{"formula": "LiCaSi", "sg": "P-6m2", "xc": "r²SCAN+rVV10", "mass density [g cm⁻³]": 2.00, "formation energy ΔE_cp relative to the most competing phases [meV/atom]": 98, "atomization energy per atom [eV/atom]": 3.25, "density of states at the Fermi level [per eV per atom]": 0.19}
{"formula": "ordered LiSn0.5Ge0.5", "sg": "P4/mmm", "xc": "r2SCAN", "mass density [g cm⁻³]": 4.70, "formation energy ΔE_cp relative to the most competing phases [meV/atom]": 39, "atomization energy per atom [eV/atom]": 2.85, "density of states at the Fermi level [per eV per atom]": 0.30}
{"formula": "TlC2O2", "sg": "C2/m", "xc": "r2SCAN", "mass density [g cm⁻³]": 5.14, "formation energy ΔE_cp relative to the most competing phases [meV/atom]": 279, "atomization energy per atom [eV/atom]": 5.26}
{"formula": "LiMg2In", "sg": "I4/mmm", "xc": "PBE", "mass density [g cm⁻³]": 3.29, "formation energy ΔE_cp relative to the most competing phases [meV/atom]": 11, "atomization energy per atom [eV/atom]": 1.88, "density of states at the Fermi level [per eV per atom]": 0.37}
{"formula": "sodium tetrathiovanadate (Na3VS4)", "sg": "I-43m", "xc": "r2SCAN", "mass density [g cm⁻³]": 2.37, "atomization energy per atom [eV/atom]": 3.68}
{"formula": "BaLaON", "sg": "Cc", "xc": "r²SCAN+rVV10", "mass density [g cm⁻³]": 6.37, "formation energy ΔE_cp relative to the most competing phases [meV/atom]": 67, "atomization energy per atom [eV/atom]": 5.67}
{"formula": "LiPF6", "sg": "R-3", "xc": "r²SCAN+rVV10", "mass density [g cm⁻³]": 3.09, "formation energy ΔE_cp relative to the most competing phases [meV/atom]": -80, "atomization energy per atom [eV/atom]": 4.31, "experiment": "density = 2.84 g/cm³"}
{"formula": "Zr3As2Se", "sg": "Immm", "xc": "r2SCAN", "mass density [g cm⁻³]": 6.75, "formation energy ΔE_cp relative to the most competing phases [meV/atom]": 139, "atomization energy per atom [eV/atom]": 5.49, "density of states at the Fermi level [per eV per atom]": 0.53}